Simulation summary

Formula; Space group; System; Functional; Remark; Result; experiment
Sr₂ZnO₃; C2/c, No. 15; (001)-oriented surface, 5.9 Å slab; HSE12s; -; computed smallest direct gap 3.411 eV; -
SnSSe; C2/m; sheet, 1 layer; HSE06+D3; -; "computed smallest direct gap 1.833 eV; orientationally averaged effective hole mass (harmonic average) 0.396 mₑ"; -
Pb₃SeTe₂; P4/nmm, No. 129; (001)-oriented surface, 18.8 Å slab; SCAN+rVV10; -; computed smallest direct gap 0.845 eV; -
In₃Al₂PSb₄; Cm, No. 8; -; DFT-PBEsol; -; computed smallest direct gap 0.169 eV; -
AgCuHgSiS₄; I4̄, No. 82; (100)-oriented surface, 8.3 Å slab; hybrid DFT (HSE06); -; computed smallest direct gap 0.702 eV; -
In₃GaAlSb₅; Imm2, No. 44; -; HISS; -; computed smallest direct gap 0.953 eV; -
LaTlI; P3̄m1, No. 164; freestanding sheet, 1-layer slab; HSE06+D3; -; computed smallest direct gap 1.336 eV; -
ordered CdSe₀.₅Te₀.₅; P4/nmm, No. 129; (100)-oriented surface, 4.2 Å slab; DFT (LDA); -; computed smallest direct gap 0.633 eV; -
In₂AlP₃; Cmc2₁, No. 36; (110)-oriented surface, 11.9 Å slab; HSE12; -; computed smallest direct gap 2.686 eV; -
2H-BaNiO3; P63/mmc; -; hybrid DFT (HSE06); -; computed smallest direct gap 3.355 eV; -
ordered InP₀.₅Sb₀.₅; I4̄2d, No. 122; (110)-oriented surface, 4.4 Å slab; HISS; -; computed smallest direct gap 2.486 eV; -
K2Sn3Te5; C2/m; (010) surface, 9.0 Å film; HISS; -; computed smallest direct gap 0.597 eV; -
Mg₆SSe₅; C2/m, No. 12; (010)-oriented surface, 11.5 Å slab; HSEsol; -; computed smallest direct gap 2.095 eV; -
CdZn₄Se₄Te; I4̄m2, No. 119; -; hybrid DFT (HSE06); -; computed smallest direct gap 1.868 eV; -
LuH2O2Cl; P21/m; (010) surface, 5.2 Å film; HSE12; -; computed smallest direct gap 6.258 eV; -
Sb4Se3Te3; Cm; -; HSE06@PBE; doubtful: a single step from semilocal orbitals may not be sound here; computed smallest direct gap 0.197 eV; -
Cd₆SSe₅; Cmmm, No. 65; (100)-oriented surface, 8.4 Å slab; hybrid DFT (HSE06); doubtful; computed smallest direct gap 0.706 eV; -
Al₂O₃ (aluminium oxide); P6₃/mmc, No. 194; -; DFT-PBEsol; -; computed smallest direct gap 4.248 eV; Al2O3 (α, R-3c): band gap 8.8 eV (direct)
ZrPt₂Se₅Te; Cm, No. 8; freestanding sheet, layer count 2; TASK; -; computed smallest direct gap 1.002 eV; -
BeZnS₂; I4̄2d, No. 122; (110)-oriented surface, 7.2 Å slab; hybrid DFT (HSE06); -; computed smallest direct gap 4.585 eV; -
YAgSe₂; P2₁2₁2₁, No. 19; (001)-oriented surface, 20.4 Å slab; EV93; -; computed smallest direct gap 1.554 eV; -
TaMoReSe₆; Cm, No. 8; freestanding sheet, 1-layer slab; HSE06+D3; -; computed smallest direct gap 1.554 eV; -
CsCNSe; Pnma; -; hybrid DFT (HSE06); -; computed smallest direct gap 4.844 eV; -
MgCdSTe; R3m, No. 160; (112̄0)-oriented surface, 4.3 Å slab; DFT (r2SCAN); -; computed smallest direct gap 3.007 eV; -